Calculated properties

GaInS₃ in Cmc2₁, -3% uniaxial strain parallel to [100] / MACE-MPA-0+D3(BJ) (machine-learned potential) (remark: without LO-TO splitting) / highest Γ-point phonon frequency 374 cm^-1
Mo₄NbZr in P3̄m1, using the WNbMo₄ cell parameters / DFT-HSE06 (remark: without LO-TO splitting) / highest Γ-point phonon frequency 293 cm^-1